Task: estimate the HSE06 on r2SCAN geometries result for an O atom (bonded to 2 In and 1 Ga at 1.85 to 2.08 Å) in amorphous InGaZnO₄ (defect-free, quenched sample 8) (remark: such values missed their lab check; a learned potential made the glass).
Answer: nuclear quadrupole coupling constant C_Q of ¹⁷O 4.78 MHz